Simulation summary

Within HISS, neutral v_Ga in Co2Ga2Sn (space group P-3m1) (30 atoms per supercell) (remark: doubtful) is found to have a cell spin magnetic moment of 15.98 μ_B and a max. atomic spin moment m_s of 1.795 μ_B.
Within MACE-MPA-0 (machine-learned potential), neutral v_Hg (site 5 of 5) in Hg5ZnTe6 (space group P3m1) (relative to the pure elements, supercell of 48 atoms) is found to have an energy of formation of 0.67 eV.
Neutral v_Rh in Y2Rh3Si (space group P63/mmc) (relative to the pure elements, supercell of 36 atoms) was studied in DFT-HSE06 (remark: doubtful: it includes the strain energy of another functional's geometry), where its energy of formation equals 2.86 eV.
Within DFT (LDA), the IrPt (0 0 1) surface (space group I41/amd) (15.5 Å slab) (remark: doubtful: it includes the strain energy of another functional's geometry) is found to have an E_surf of 2.92 J/m2.
Within GAM, Br substituting for Se (next to 3 Ta) in a sheet of VTaCSe2 (25% Br) (remark: doubtful) is found to have a work function φ of 3.97 eV.
P_O (site 2 of 2) in Li2MnTeO6 (space group R3) (8.33% P doping) was studied in PBEsol+DMFT, where its max. long-lived d moment (PM state) equals 3.219 μ_B and its instantaneous d-shell moment (maximum over sites) equals 3.433 μ_B.
Within DFT-HSE06, the TaPt (1 1 0) surface (space group Pmma) (8.7 Å slab) (remark: doubtful: it includes the strain energy of another functional's geometry) is found to have an E_surf of 2.88 J/m2.
Pt3Ni5 (space group R3m) was studied in DFT-r2SCAN, where its magnetization M equals 0.62 Bohr magnetons per atom.
Within rVV10, S substituting for O (site 1 of 2) in CrO2F2 (space group P21/c) (1 in 16) (remark: doubtful: a label or description may not fit the structure that was computed) is found to have a substitutional energy of 2.04 eV.
the Ni2Cu7 (10-10) surface (space group P-31m) (7.5 Å slab) was studied in DFT-HSE06, where its work function φ equals 4.01 eV.
The (010) surface of KMnF4 (space group P21/c) (3.8 Å film) was studied in DFT-HSE06, where its ionisation energy equals 8.65 eV.
the Mg3Y3Cu2Ga (10-10) surface (space group P-62m) (12.9 Å slab) was studied in HISS, where its calculated VBM–CBM gap equals 0.00 eV.
Cu substituting for Si (site 2 of 3) in HP2-SiS2 (space group P21/c) (1 in 12) was studied in DFT-PBEsol, where its substitutional energy equals 3.66 eV.
the Y2BiSbO8 (0 1 0) surface (space group Cmmm) (3.6 Å slab) was studied in DFT-HSE06, where its electron affinity equals 4.89 eV.
Te_Se in PdSe2 (palladium diselenide) (space group P21/c) (3.12% Te doping) was studied in r²SCAN+rVV10, where its unit-cell edge length a equals 4.190 angstrom, its b equals 5.738 angstrom, its cell length c equals 5.896 angstrom, its average nearest-neighbor distance at the 3-coordinate dopant site equals 2.573 angstrom and its lattice volume change on a per-atom basis equals 0.738 %.
the Sc2SbBi (1 0 0) surface (space group Pbcm) (8.3 Å slab) was studied in DFT-HSE06 (remark: doubtful: it includes the strain energy of another functional's geometry), where its E_surf equals 0.90 J/m2.